Compound & Symmetry & System & Functional & Remark & Result \\
\hline
gaseous InCl(OH2) & - & name: aquachloroindium & binary-encounter-Bethe (BEB) theory on Hartree-Fock orbitals with an ωB97M-V threshold & not checked against measurements & maximum total electron ionization cross section σ_max 9.74 Å²; E(σ_max) for electron-impact ionization 74 eV \\
gaseous InMe2(OiPr)⁺ & - & doublet, cation of: isopropoxodimethylindium & ωB97X-D3(BJ) & - & ZPVE 4.565 eV \\
monoclinic HfO2 & - & C at the O position complexed with C at the O position, global-minimum configuration found for each charge state & DFT-r2SCAN & its two charges lie on unlike sites or axes; not checked against measurements & (+/0) thermodynamic transition level above the valence band edge 3.00 eV; linear pressure coefficient of ε(+1/0) − E_VBM 39 meV/GPa; pressure coefficient of EC − ε(+1/0) -33 meV/GPa \\
gaseous Se(CF3)2 & - & name: bis(trifluoromethyl)selenium & PBE0-D3(BJ)//ωB97X-D3(BJ) & not checked against measurements & adiabatic ionization potential 9.97 eV; adiabatic electron affinity 0.82 eV; anion vertical detachment energy 2.76 eV \\
gas-phase dissociation W(CO)4(CNMe) → W(CO)4 + CNMe & - & CNMe: methyl isocyanide & r2SCAN-D4//ωB97X-D3(BJ) & not checked against measurements & bond cleavage energy at 0 K 2.28 eV \\
subsurface interstitial O under the Ru(10-10) surface & - & 1.4 O atoms/nm², most stable site 2.15 to 4.3 Å deep & BEEF-vdW on rescaled rev-vdW-DF2 geometries & the same calculation in rev-vdW-DF2 missed its lab check on pure metals & absorption energy E_abs (O from gaseous H2O minus H2, negative values exothermic) 3.72 eV; relative energy vs. surface O 3.99 eV \\
Si36N22C28H54 model of a-SiCN:H at 39 at% H & - & reaction Si-C + HCl → Si-Cl + H-C of one molecule with one Si-C bond, lowest identified by screening such bonds & r2SCAN on r2SCAN+rVV10 geometries & barely checked against measurements; the glass is a bond-switching model; probably about 0.2 eV too low, to judge by coupled cluster on molecules; the molecule may have easier ways to react & reaction barrier measured from the free molecule and the empty glass 0.17 eV \\
H_O (one H on an O site) in amorphous In-Ga-Zn oxide with In:Ga:Zn = 3:1:1 & - & - & HSE06 (relaxed in HSE06) & a learned potential made the glass; not checked against measurements; leaves out levels buried in the valence band; some of its traps are shallow in r2SCAN, and may ionise in a larger cell & site-to-site standard deviation of the filled Kohn-Sham defect level, q = -1 0.30 eV \\
wurtzite-type GaN with zinc substituted on 4.17% and tantalum on 2.08% of the cation sites & - & 0 GPa, Ga45Zn2TaN48 quasirandom supercell, single configuration, one polar domain & DFT-HSE06 & the same calculation in r2SCAN+rVV10 missed its lab check & piezoelectric strain coefficient d33 2.8 pm/V; piezoelectric strain coefficient d31 -1.4 pm/V; piezoelectric strain coefficient d15 -2.9 pm/V; d33,f of a substrate-clamped film along the c axis 2.08 pm/V \\
SiI3OC(CH3)(CHC(CH3)(O)) adsorbed on Co/Si-terminated CoSi2(110) & - & - & detailed balance with unit sticking on rev-vdW-DF2 & this method missed its lab check on binding energies; a lower, chelated state may have been missed & log10 k_des(200 °C) in s⁻¹ -2.1; log10 k_des(300 °C) in s⁻¹ 1.8; log10 k_des(400 °C) in s⁻¹ 4.6 \\
β-Si3N4 & P6_3/m & S at the N position, global-minimum configuration found for each charge state & DFT-r2SCAN & a doubtful state; not checked against measurements & (+/-) thermodynamic transition level above the valence band edge 3.28 eV; linear pressure coefficient of ε(+1/-1) − E_VBM -4 meV/GPa; pressure coefficient of EC − ε(+1/-1) 19 meV/GPa \\
a-In–Ga–Zn–O with cation ratio In:Ga:Zn = 1:3:2 & - & O atom (bonded to 1 In and 2 Ga; 2.94 Å from the defect) at an O vacancy holding two H (charge 0; as two H on metals; the missing O was bonded to 2 In, 1 Ga and 1 Zn; nearest metals In at 1.6 Å, Ga at 1.8 Å, Zn at 2.7 Å, In at 3.3 Å and Ga at 3.8 Å) & DFT-r2SCAN & such values missed their lab check; a learned potential made the glass; the structure isn't a minimum in HSE06; includes a lasting rearrangement of the glass & oxygen-17 quadrupolar coupling C_Q 4.37 MHz; asymmetry parameter of the nuclear quadrupole interaction 0.44 \\
GaP & - & vacancy-mediated Si diffusion on the Ga sublattice, path: the lowest for long-range travel, charge -2 & DFT-r2SCAN & not checked against measurements & Em(ΔV/V0 = -1.5%, hydrostatic strain) 2.528 eV; Em(ΔV/V0 = +1.5%, hydrostatic strain) 2.557 eV; diffusion barrier with +2% equibiaxial strain applied in the (001) plane (most favourable orientation) 2.437 eV; lowest migration barrier over all orientations with uniaxial stress along [110] giving -1% strain 2.472 eV; lowest migration barrier over all orientations with uniaxial stress along [110] giving +1% strain 2.528 eV \\
Fe in place of Ga with additional H near the interface of amorphous SiO2 atop amorphous InGaZnO4 in model 2 & - & at a depth of 4.1 Å in amorphous InGaZnO4 from interface 1 & HISS & one site in one model; not checked against measurements & detachment energy of hydrogen as a free atom, with the charge state staying at +1 5.36 eV; energy released on binding a free H atom, with the Fermi level at mid-gap of amorphous InGaZnO4 4.28 eV; energy released on binding a free H atom, with the Fermi level at the conduction-band minimum of amorphous InGaZnO4 2.50 eV \\
bare Mo(110) & - & O atom (bonded to H and C, and to Mo of the surface) of intact adsorbed tBuCOOH, coverage 0.89 per nm² & r2SCAN ΔSCF on r2SCAN+rVV10 geometries & its lab check passed, but had no case like this & O 1s core-level binding energy relative to EF (calibrated against one experimental peak) 533.42 eV \\
SiO2 on Si(110) & - & Si atom (bonded to 1 O at 1.87 Å and 3 Si at 2.34 to 2.38 Å; 2.5 Å from the defect's centre; 0.8 Å into the Si from the interface) at interstitial H (charge +1; 1.2 Å into the amorphous SiO2 from the interface) in a stack & r2SCAN ΔSCF on HSE06 geometries & atoms' shifts narrowly missed their lab check; one small model of the interface; the frozen core made Si's shifts 12% too large in test molecules & EB(Si 2p, with defect) − EB(Si 2p, same atom without defect) 0.77 eV \\
amorphous In-Ga-Zn oxide (In:Ga:Zn = 4:1:1) & - & O atom (bonded to 2 In and 1 Ga at 1.85 to 2.12 Å), defect-free, quenched sample 3 & DFT-r2SCAN & such values missed their lab check; a learned potential made the glass & oxygen-17 quadrupolar coupling C_Q 5.28 MHz; asymmetry parameter of the nuclear quadrupole interaction 0.21 \\
otherwise H-covered Si(110) & - & band of the antisymmetric Si-H stretch of SiH2 bonded to Cl and Si (one mode per cell) at the reacting site after the step SiH2Cl2(g) → SiH2Cl* + Cl* (at two bonded surface atoms (bare Si and bare Si)), 1.3 nm² cell & rev-vdW-DF2 & not checked against measurements; the product may have lower forms & IR intensity per cell from the dynamic dipole normal to the surface 1.1 km/mol \\
α-In2Se3-type In2S3 bilayer with AcBbA BcCaB stacking and the fourfold-coordinated cations of both layers next to the interface & - & bottom-up stacking notation, uppercase anions & HSE06 on r2SCAN+rVV10 geometries & not checked against measurements; a layer's own planes slip at some shifts, so it may keep its form only by symmetry & valence band edge position EV relative to E_vac above the slab (at 0.25 of the path from Γ to M) -7.724 eV; contribution of layer 1 from the bottom to the valence band maximum 100 %; contribution of layer 2 from the bottom to the valence band maximum 0.00 %; Γ-point CB edge position vs. top vacuum level -5.879 eV; layer 1 character of the conduction-band minimum (bottom layer = 1) 47 %; layer 2 character of the conduction-band minimum (bottom layer = 1) 53 % \\
a-GaZnO (Ga:Zn = 1:2) & - & Zn atom (bonded to 4 O; 2.35 Å from the defect) at an O vacancy holding one H (charge -1; as H on metal; the missing O was bonded to 4 Zn; nearest metals Zn at 1.6 Å, Zn at 1.8 Å, Zn at 1.9 Å, Zn at 2.1 Å and Zn at 2.9 Å) & LAK on r2SCAN geometries & such values missed their lab check; a learned potential made the glass; it may ionize in a larger cell; metals trap two of the electrons, and in HSE06 such forms are almost never as stable as charge +1 & zinc-67 quadrupolar coupling C_Q 30.1 MHz \\
Mo5Si3 & I4/mcm & 0.2 at.% excess Mo & RPBE + transition-state theory with r2SCAN vibrations & the same calculation in r2SCAN missed its lab check on diffusion in compounds; a lower path may exist & Ea(Df.u., ∥ c, 300 °C) for net transport of whole formula units, non-tracer 3.33 eV; base-10 logarithm of the formula-unit diffusion coefficient for net, non-tracer transport parallel to c, in cm²/s, at 100 °C -44.9; base-10 logarithm of the formula-unit diffusion coefficient for net, non-tracer transport parallel to c, in cm²/s, at 300 °C -29.2; base-10 logarithm of the formula-unit diffusion coefficient for net, non-tracer transport parallel to c, in cm²/s, at 400 °C -24.9 \\
gas-phase electron-impact dissociative ionization e + TaO2 → TaO⁺ + O + 2e & - & - & r2SCAN-D4//ωB97X-D3(BJ) & not checked against measurements & thermochemical reaction threshold ΔE(0 K) 14.89 eV \\
hydroxylated α-Al2O3(0001) surface with 15.3 bridging OH groups per nm² & - & B atom (bonded to 3 Cl, and to O of the surface) of intact adsorbed BCl3, areal coverage of 0.73 per square nanometer & PBEsol ΔSCF on r2SCAN+rVV10 geometries & not checked against measurements; a bond of the surface opens & B 1s binding energy shift relative to B bonded to 3 Cl in gas-phase BCl3 -2.54 eV \\
a-GaZnO (Ga:Zn = 1:5) & - & O atom (bonded to 4 Zn; 3.58 Å from the defect) at an O vacancy holding two H (charge 0; as two H on metals; the missing O was bonded to 4 Zn; nearest metals Zn at 1.7 Å, Zn at 1.8 Å, Zn at 2.8 Å, Zn at 2.9 Å and Zn at 3.7 Å) & LAK on r2SCAN geometries & such values missed their lab check; a learned potential made the glass & oxygen-17 quadrupolar coupling C_Q 1.52 MHz \\